Calculated properties

* monoclinic TiW₃ (P2/m, no. 10), -0.75% axial strain in the [001] direction: DFT (PBEsol) calculated band gap 0.0 eV
* CsTlBrF2 (Imm2): HSE06@PBE (remark: doubtful: the step to a band edge, which was taken from another method's bands, may not hold here) calculated band gap 3.3 eV